First-principles data

rhombohedral BaTiO₃(112̄0) on orthorhombic CaZrO₃(001) was studied in r2SCAN+rVV10, where its work of separation equals 2.58 J/m², its shortest distance across equals 2.05 Å and its interface dipole equals 0.0291 eV. cubic InAs(100) on tetragonal Bi₂OS₂(001) was studied in r2SCAN+rVV10, where its work of separation equals 0.404 J/m², its shortest distance across equals 2.79 Å and its interface dipole equals 0.337 eV. I4/mmm In(101) on Fd-3m LaNi2(111), fit 4 was studied in r2SCAN+rVV10, where its work of separation equals 2.32 J/m², its shortest distance across equals 2.53 Å and its contact potential equals 0.703 eV. cubic CoAl₂O₄(100) on cubic Si(110), lattice match 3 was studied in r2SCAN+rVV10, where its work of separation equals 2.68 J/m², its shortest distance across equals 1.68 Å and its interface dipole equals 0.908 eV. Aea2 Si2CN4(100) on P3221 SiO2(01-11) was studied in r2SCAN+rVV10, where its work of separation equals 2.50 J/m², its shortest distance across equals 1.61 Å and its interface dipole equals 0.469 eV. Within r2SCAN+rVV10, rhombohedral LaCuO₃(112̄0) on cubic TiC(100) is found to have a work of separation of 2.59 J/m², a shortest distance across of 1.38 Å and a contact potential of 1.32 eV. rhombohedral CaSnO₃(0001) on orthorhombic BiNbO₄(010) was studied in r2SCAN+rVV10, where its work of separation equals 1.59 J/m², its shortest distance across equals 2.17 Å and its interface dipole equals -0.463 eV. cubic Y₂Ti₂O₇(110) on cubic Gd₂Sn₂O₇(110) was studied in r2SCAN+rVV10, where its work of separation equals 2.96 J/m², its shortest distance across equals 1.94 Å and its interface dipole equals -0.0981 eV. Within r2SCAN+rVV10, I4/mmm CaO2(001) on P-4m2 InGaAs2(112) [zincblende (110)] is found to have a work of separation of 0.676 J/m², a shortest distance across of 1.72 Å and an interface dipole of 0.125 eV. cubic Cu(100) on cubic Li₃NbO₄(100) was studied in r2SCAN+rVV10 (remark: this method failed a lab check: work of separation), where its work of separation equals 0.685 J/m². Within r2SCAN+rVV10, cubic PbS(110) on tetragonal ZrSiO₄(100) is found to have a work of separation of 0.922 J/m², a shortest distance across of 2.29 Å and an interface dipole of -0.886 eV. cubic ZnAl₂S₄(110) on hexagonal In₂Se₃(101̄0) was studied in r2SCAN+rVV10, where its work of separation equals 0.607 J/m², its shortest distance across equals 2.42 Å and its interface dipole equals 0.149 eV. Within r2SCAN+rVV10, cubic K₃AuO(110) on orthorhombic AlGaN₂(100) [wurtzite (11-20)], lattice match 2 is found to have a work of separation of 1.15 J/m², a shortest distance across of 1.78 Å and an interface dipole of -3.55 eV. R3m InSe(0001) on Pm-3m BaSnO3(100) was studied in r2SCAN+rVV10, where its work of separation equals 0.359 J/m², its shortest distance across equals 3.05 Å and its interface dipole equals -0.373 eV. P63/mmc Cr2AlC(0001) on Fm-3m Rh(111) was studied in r2SCAN+rVV10, where its work of separation equals 6.70 J/m², its shortest distance across equals 2.56 Å and its contact potential equals -0.337 eV. Within r2SCAN+rVV10, orthorhombic Ni₂Si(001) on cubic AlSb(110) (remark: this method failed a lab check: work of separation) is found to have a work of separation of 2.14 J/m². Within r2SCAN+rVV10, cubic NaCl(100) on cubic GaAs(100) is found to have a work of separation of 0.407 J/m², a shortest distance across of 2.99 Å and an interface dipole of -0.837 eV. P21/c Ba3As14(010) on Cmc21 ZrGeTe4(010) was studied in r2SCAN+rVV10, where its work of separation equals 0.220 J/m², its shortest distance across equals 2.92 Å and its interface dipole equals -0.174 eV. Within r2SCAN+rVV10, the Ba(110)/Ta₂C(011̄1) interface is found to have a work of separation of 1.67 J/m², a work of adhesion (at most twice the metal's surface energy) of 0.798 J/m², a contact angle of 0 degrees and a spacing of 2.79 Å. Within r2SCAN+rVV10, cubic ScPt(111) on trigonal Sm₂O₂S(0001) (remark: this method failed a lab check: work of separation) is found to have a work of separation of 1.60 J/m². orthorhombic PdSi(011) on monoclinic MoO₂(101̄) was studied in r2SCAN+rVV10, where its work of separation equals 1.54 J/m², its shortest distance across equals 1.66 Å and its contact potential equals -0.0194 eV. Within r2SCAN+rVV10, cubic CaF₂(110) on orthorhombic GdGaO₃(100), lattice match 2 is found to have a work of separation of 1.30 J/m², a shortest distance across of 2.21 Å and an interface dipole of -0.706 eV. Within r2SCAN+rVV10, orthorhombic Mg₂SiO₄(100) on hexagonal WSe₂(0001) is found to have a work of separation of 0.450 J/m², a shortest distance across of 2.69 Å and an interface dipole of 0.0528 eV. Within r2SCAN+rVV10, tetragonal Ba₂HfS₄(001) on monoclinic BiVO₄(010) is found to have a work of separation of 0.984 J/m², a shortest distance across of 2.71 Å and an interface dipole of -1.72 eV.